Simulation summary

Crystal	Space group	Case	Method	Remark	Result
orthorhombic K3F2Br(100) slab	Immm	12.8 Å thick layer	DFT (PBEsol)	-	calculated VBM–CBM gap 3.82 eV
NiCuAl4	P-3m1	(10-10) surface, 4.9 Å film	DFT (r2SCAN)	-	work function Φ 4.47 eV
Sn5SiGe8	Cm	-	DFT (r2SCAN)	-	formation energy per atom 0.05 eV atom⁻¹
hexagonal Cd2Th(11-20) slab	P6/mmm	7.5 Å thick layer	HISS	doubtful: it includes the strain energy of another functional's geometry	surface energy 1.08 J/m^2
tetragonal Al2Ga2Eu(100) slab	I4/mmm	4.2 Å thick layer	DFT (PBEsol)	-	work function Φ 4.05 eV
hexagonal Ni6ZrSi6	P6/mmm	-	DFT (LDA)	doubtful: the average over energy may be far from the value at the Fermi level itself, and can even change the other way	average DOS within approximately ±0.4 eV of the Fermi level 0.562 states/eV per atom
cubic ZnNi2Mn(110) slab	Fm-3m	6.0 Å thick layer	HISS	doubtful: it includes the strain energy of another functional's geometry	surface energy 1.60 J/m^2
rhombohedral Ni5O8	R-3m	-	r²SCAN+rVV10	-	average DOS within approximately ±0.4 eV of the Fermi level 0.326 states/eV per atom; degree of spin polarisation around E_F 9.11 %; max. atomic spin moment m_s 1.702 Bohr magnetons
tetragonal BaPbCa2SbBiS	I4mm	-	DFT (PBEsol)	-	hole eff. mass (directional harmonic avg.) 0.264 m0; maximum zone-centre phonon frequency ω_max of the modelled cell 372.9 1/cm
tetragonal AlIn4Ti5	P4/mmm	-	HSEsol	-	average DOS within approximately ±0.2 eV of the Fermi level 0.497 states/eV per atom
Mg3Cd3S5Se	Pm	-	hybrid DFT (HSE06)	-	calculated largest eigenvalue gap in the neighborhood of the Fermi level 2.534 eV; calculated energy gap between occupied and unoccupied states 2.534 eV
Pd6Au2Ag	C2/m	neutral Ag vacancy, 36-atom cell, from the pure elements	PET-OMat-S (machine-learned potential)	-	E_form 1.27 eV
cubic Rh2ZrSc(110) slab	Fm-3m	9.1 Å thick layer	HSEsol	-	average DOS within approximately ±0.2 eV of the Fermi level 0.386 states/eV per atom
orthorhombic PdRbCsS2	Imm2	neutral V_Pd defect, 35-atom supercell, elemental reference states	SevenNet-0 (machine-learned potential)	-	E_form 1.57 eV
tetragonal Cu8Ti(110) slab	I4/mmm	10.9 Å thick layer	r²SCAN+D3(BJ)-ATM	-	surface energy 1.84 J/m^2
V3Se4	P63/m	(0001) surface, 8.3 Å film	DFT (LDA)	-	average DOS within approximately ±0.2 eV of the Fermi level 1.095 states/eV per atom
monoclinic Zn2Cs2STe2	C2/m	-	DFT (r2SCAN)	-	V/N 34.3 Å^3/atom
rhombohedral BiAgSr(11-20) slab	R-3m	5.0 Å thick layer	BLYP	-	work function Φ 2.62 eV
tetragonal NbZrCN	P4mm	-	DFT (r2SCAN)	-	cell parameter a 3.215 Å; unit cell dimension c 18.20 Å
IrF4	Fdd2	(010) surface, 14.3 Å film	DFT (r2SCAN)	-	calculated VBM–CBM gap 0.28 eV
Ga5AlP3Sb3	Pmm2	neutral P vacancy (site 3 of 3), 24-atom cell, from the pure elements	DFT (r2SCAN)	-	E_form 3.46 eV
tetragonal Zn2CdMgSe4	I-42m	Ag_Mg defect, 1/5 substitution	DFT (PBEsol)	-	substitutional energy 3.02 eV
chalcopyrite copper gallium telluride	-	substitutional vanadium impurity at the Cu site, 1/10 substitution	N12	-	total spin moment per cell 3.927 Bohr magnetons; max. atomic spin moment m_s 2.598 Bohr magnetons
tetragonal PtIrZr4(101) slab	P4/mcc	4.2 Å thick layer	optB88-vdW	-	average DOS within approximately ±0.2 eV of the Fermi level 1.244 states/eV per atom